First-principles data

## clean Si(001) 2×1, reaction Si2H6(g) → Si2H5* + H* (dissociative adsorption) at neighbouring atoms of two dimers in one row (bare Si and bare Si), 2.36 nm² surface cell
r2SCAN+rVV10 results
Si-Si distance at the transition state (a bond that the reaction forms): 2.98 Å
H-Si distance at the transition state (a bond that the reaction forms): 1.83 Å
Si-H distance at the transition state (a bond that the reaction breaks): 1.62 Å
lower bound on the transition state's imaginary frequency: 81 cm-1